First-principles data

Compound; Symmetry; System; Method; Theoretical direct band gap [eV]
CdSnS2 (cadmium tin sulfide); R3m, #160; two-dimensional structure, 1 ML; revTPSS; 0.938